Calculated properties

| Crystal | Symmetry | System | Functional | Result | experimental value |
|---|---|---|---|---|---|
| RhRu6Ta5 | Immm | single chromium impurity atom | r²SCAN | solution energy of Cr 0.06 eV; solution enthalpy ΔH_sol of Cr at the solid solubility limit 0.06 eV; volume change per Cr solute atom 0.6 Å3 | - |
| Ta3V3C | Fd-3m | - | r²SCAN | shear elastic modulus 99 GPa; Young's modulus 260 GPa | - |
| Ca4O6Pd | R-3c | - | DD-r2SCANH with spin-orbit coupling | DD-r²SCANH direct–fundamental gap difference E_g,dir − E_g 0.00 eV | - |
| V2Cr2C3 | C2/m | - | r²SCAN | theoretical E_gap 0.00 eV | - |
| O12Pr2W3 | C2/c | - | r²SCAN | crystal density 6.74 g/cc; E_compound − E_competing phases -8 meV per atom | density 6.87 g/cm³ |
| Mg3N4W | Pmn2_1 | wavelength: 589 | HSE06 with independent particles, at long wavelengths | n(0) (HSE06, IPA) 2.16; static birefringence Δn (HSE06, IPA) 0.028 | - |
| HfNi2Si3 | I4/mmm | (0 0 1) face, nonmagnetic calculation | r²SCAN | electron work function 5.36 eV | - |
| Ba16Zr7WO32 | P4/mmm | - | r2SCAN0 | crystal density 6.31 g/cc; E_compound − E_competing phases 16 meV per atom | - |